InN [P63mc], Se on N's site at the I1 stacking fault on (0001), charge +1; HSE06 on r2SCAN geometries (remark: not checked against measurements); segregation energy (on the site nearest the fault plane, negative if bound, from the side of the polar fault on which the guest's energy is lower) -0.014 eV; segregation energy (on the lowest site near the fault, negative if bound, from the side of the polar fault on which the guest's energy is lower) -0.046 eV
a-SiO2 (4.1 OH/nm²), Si atom (in C7H20NSi, which has no bond to the surface; bonded to 3 C and N) of reacted SiMe3(NEt2) (turned into C7H20NSi (with H from the slab, with no bond to the surface)), coverage 0.69 per nm²; r2SCAN+rVV10 (remark: one small patch, and a learned potential made the glass; the surface is metastable, as it has a lower form; other products may be lower); shortest bond length Si-C 1.85 Å; longest bond length Si-C 1.86 Å; bond length Si-N 1.85 Å; height above the adsorbate-free surface's top heavy atom 0.7 Å
the aqueous cleavage of the Ge-O bond of GeH2(GeH3)-OH (a cluster model of germanium) by HF, 3 further explicit waters, etchant at 1 mol/L, associative path; r2SCAN-D4/SMD//B3LYP-D4 (remark: this method missed its lab check; the change with temperature is unreliable); log10 of the Eyring rate per bond in s⁻¹ (80 °C, 1 mol/L of etchant) 3.4
conversion of adsorbed Si2H6 and adsorbed chlorine into adsorbed SiH3SiH2 and adsorbed HCl on Co/Si-terminated CoSi(100); rev-vdW-DF2 (remark: not checked against measurements); reaction energy (each species adsorbed separately) 0.43 eV
freestanding (001)-oriented ZrO2 thin film 6 cation layers thick, cut from the ferroelectric orthorhombic Pca2_1 phase, polar axis c, with 1 × (O replaced by NH) on each face per 27 Å² cell, faces named by its polarization as cut; r2SCAN+rVV10 (remark: not checked against measurements; the film left that phase as it relaxed, and what it became depends on the search); excess stress per face along the cell's 5.06 Å edge (positive if tensile) -0.14 N/m; excess stress per face perpendicular to the cell's 5.06 Å edge (positive if tensile) 4.43 N/m; magnitude of the shear excess stress per face along the cell's 5.06 Å edge 4.80 N/m
gas-phase reaction [AlMe2(vinyl)]2 → 2 AlMe2(vinyl); r2SCAN-D4//PBE0-D3(BJ) (remark: not checked against measurements); dissociation enthalpy at 298 K 129.3 kJ/mol
tetragonal (P42/nmc) ZrO2 with Ti on 37.5% of the cation sites, stress-free, one quasi-random Zr20Ti12O64 cell; DFT (LDA) (remark: the same calculation in r2SCAN+rVV10 missed its lab check; the tetragonal cell is distorted, and is tetragonal only on average); energy relative to the monoclinic phase 52.5 meV per formula unit
Al0.25Ga0.75N coherently grown on (0001)-oriented GaN, N atom (bonded to 1 Al at 1.90 Å and 3 Ga at 1.96 Å; 6.1 Å into the Al0.25Ga0.75N from the interface at the Ga face (0001) of GaN) in a stack; HSE06 ΔSCF (remark: atoms' shifts narrowly missed their lab check; one small model of the interface; the alloy is an ordered stand-in; includes this model's interface dipole); core-level N 1s binding-energy shift (relative to the mean line inside the GaN) -0.04 eV
aluminum nitride, Si at the Al position, net spin 1 μB at charge 0 and 0 μB at charge -1; HISS (remark: one charge is never the lowest (negative U); such values missed their lab check); emission width at 0 K (hole capture at charge -1) 0.68 eV
amorphous Al2O3 with 7.2 OH per nm², F atom (in C2F3O2; bonded to C; one of 3 alike) of reacted CF3COOH (split into C2F3O2 (on Al) and H (on O)), coverage 0.90 per nm²; HSE06 ΔSCF on r2SCAN+rVV10 geometries (remark: its lab check passed, but had no case like this; one small patch, and a learned potential made the glass; the surface is metastable, as it has a lower form; other products may be lower); core-level F 1s binding energy (from the vacuum level of the adsorbate-free surface, calibrated to one measured line) 693.58 eV
clean Si(111)-2×2 with adatoms, band of the symmetric Si-H stretch of SiH3 bonded to Si (one mode per cell) at the reacting site after the step Si2H6(g) → Si2H5* + H* (at an adatom and the nearest rest atom (bare Si and bare Si)), 1.5 nm² cell; DFT-PBEsol (remark: not checked against measurements; the product may have lower forms; rough, from few k-points); infrared intensity (per cell, summed over both in-plane directions) 73 km/mol
Fe(CO)(NO)2(g) dissociating to Fe(NO)2(g) and CO(g); B2GP-PLYP-D3(BJ)//ωB97X-D3(BJ) (remark: not checked against measurements); bond dissociation energy at 0 K 0.87 eV
ZrO2:Si,Sn (6.25 and 6.25 cat%, respectively) in the monoclinic P21/c phase, stress-free, one quasi-random Zr28Si2Sn2O64 cell; r2SCAN+rVV10 (remark: not checked against measurements; the monoclinic phase is strongly distorted; a more distorted form of the stress-free monoclinic phase is lower); computed band gap (counting any defect levels) 4.2 eV
InGaZnO4 in a low-density amorphous state at 5.53 g/cm³, Zn atom (bonded to 4 O; 2.36 Å from the defect) at interstitial H (charge +1; as a hydroxyl; nearest metals Zn at 2.4 Å, Zn at 2.4 Å, Zn at 2.4 Å, Ga at 2.4 Å and In at 2.7 Å); DFT (r2SCAN) (remark: not checked against measurements; a learned potential made the glass; without the cell's charged background, about 0.2 eV higher per unit of positive charge; with the core hole its sign may differ); initial-state Zn 1s binding-energy shift (relative to its element's mean in the defect-free film) 0.38 eV; initial-state Zn 1s binding-energy shift (relative to the same atom without the defect) 0.40 eV
substitutional Mo on the Ta site in amorphous Ir45Ta55, mean over sites; DFT (r2SCAN) (remark: this method missed its lab check; a learned potential made the glass; only 2 sites gave a value; sites were chosen for an easy hop of the host's atom); activation energy of the vacancy hop relative to Ta's own (barrier difference less binding) 0.87 eV
C-decorated asymmetric Σ75 (3 -4 0)/(2 -11 10) grain boundary (52.2°) in bcc Mo, lowest arrangement found, 2.69 solute atoms per nm²; DFT-PBEsol (remark: not checked against measurements); segregation energy from its most stable site in bulk Mo (negative if bound) (mean per solute atom) -2.18 eV